Compound & Space group & System & measured & Functional & Theoretical maximum gap around the Fermi energy [eV] & Theoretical ε(lowest unoccupied) − ε(highest occupied) [eV] \\
\hline
SiSe2 & Ibam & - & SiSe2 (phase not stated): band gap = 2.4 eV & HSE06 & 2.390 & 2.390 \\
MgSn2SSe2 & P-3m1 & neutral S vacancy, 24-atom cell & - & HSE06 & 0.640 & 0.640 \\